K2Ca6Si4O15 [P2/c]; DFT-r2SCAN; electron effective mass at 23° from the a axis 0.47 m₀; electron effective mass m$_{e}$* along the b direction 0.48 m₀; m$_{e}$* along [101] 0.52 m₀
monoclinic Au$_{5}$AlSn$_{2}$ [C2/m, no. 12]; DFT-r2SCAN; abs. cross section per particle volume (small sphere in water, 400–700 nm) 13 μm²/μm³; abs. cross section per particle volume (small sphere in water, 700–1350 nm) 2.3 μm²/μm³
orthorhombic Ti$_{4}$Nb$_{4}$Pt [Fmmm, no. 69]; DFT-r2SCAN; magnetic moment per atom 0.0 μ_B/atom
monoclinic La$_{3}$Pt$_{4}$Al$_{2}$ [C2/m, no. 12]; DFT-r2SCAN; EFG V$_{zz}$ (Al) 1.43 ×10²¹ V/m²; aluminum electric field gradient (EFG) asymmetry parameter 0.81; unsigned quadrupole coupling constant (QCC) of Al 5.08 MHz; position of the highest-frequency peak in the aluminum NQR spectrum 1.39 MHz